Simulation summary

According to EV93, CdHe2TiF6 [Fm-3m] has a mean electronic dielectric constant ε∞ of 2.312, a long-wavelength refractive index n∞ averaged over polarisation directions of 1.520 and a double refraction (ne − no) of 0.000. At the r²SCAN level, Rb2TaSBr5 [I4mm] shows a mean electronic dielectric constant ε∞ of 3.493, a long-wavelength refractive index n∞ averaged over polarisation directions of 1.869 and a double refraction (ne − no) of 0.001. At the PBEsol level, RbCaAt3 [P63/mmc] shows a mean electronic dielectric constant ε∞ of 4.037, a long-wavelength refractive index n∞ averaged over polarisation directions of 2.009 and a double refraction (ne − no) of -0.021. According to r²SCAN, CsMgAs [C2/m] (remark: doubtful) has a mean electronic dielectric constant ε∞ of 5.988 and a long-wavelength refractive index n∞ averaged over polarisation directions of 2.447. According to r²SCAN, CdMg2Zn2S2Te3 [Cm] has a mean electronic dielectric constant ε∞ of 5.905 and a long-wavelength refractive index n∞ averaged over polarisation directions of 2.430. At the PBEsol level, Na2HgSe2 [I4/mmm] ((001) in-plane biaxial strain of -0.8%) shows a mean electronic dielectric constant ε∞ of 4.686 and a long-wavelength refractive index n∞ averaged over polarisation directions of 2.165. According to PBEsol, K2ThCu2S4 [C2/m] (ε_biax = +1.5% in the (100) plane, all other strains zero) (remark: doubtful) has a mean electronic dielectric constant ε∞ of 5.956 and a long-wavelength refractive index n∞ averaged over polarisation directions of 2.441. According to r2SCAN+D3(BJ), TiGeSi2O8 [Immm] has a mean electronic dielectric constant ε∞ of 4.363 and a long-wavelength refractive index n∞ averaged over polarisation directions of 2.089. According to PBEsol, orthorhombic BaSi2 [Pnma] (+1.5% uniaxial strain along [001]) (remark: doubtful) has a mean electronic dielectric constant ε∞ of 13.84 and a long-wavelength refractive index n∞ averaged over polarisation directions of 3.720. According to r²SCAN, cubic perovskite barium zirconium sulfide (remark: doubtful) has a mean electronic dielectric constant ε∞ of 8.514 and a long-wavelength refractive index n∞ averaged over polarisation directions of 2.918. According to PBEsol, SrLaAuSTe2 [Cmcm] ((001) in-plane biaxial strain of +1.6%) (remark: doubtful) has a mean electronic dielectric constant ε∞ of 10.14 and a long-wavelength refractive index n∞ averaged over polarisation directions of 3.184. At the LDA level, Ti2Pt2GeSn [R3m] (remark: doubtful) shows a mean electronic dielectric constant ε∞ of 19.83 and a long-wavelength refractive index n∞ averaged over polarisation directions of 4.453. At the PBEsol level, RbCs2P [Fm-3m] (remark: doubtful) shows a mean electronic dielectric constant ε∞ of 7.563 and a long-wavelength refractive index n∞ averaged over polarisation directions of 2.750. At the r2SCAN+D3(BJ) level, SrCa2SSe2 [Immm] ((001) in-plane biaxial strain of -1.2%) shows a mean electronic dielectric constant ε∞ of 4.845 and a long-wavelength refractive index n∞ averaged over polarisation directions of 2.201. According to LDA, Ba3CaTa2O9 [P-3m1] has a mean electronic dielectric constant ε∞ of 4.619, a long-wavelength refractive index n∞ averaged over polarisation directions of 2.149 and a double refraction (ne − no) of -0.035. According to PBEsol, SiTeS [I212121] (remark: doubtful) has a mean electronic dielectric constant ε∞ of 7.668 and a long-wavelength refractive index n∞ averaged over polarisation directions of 2.769.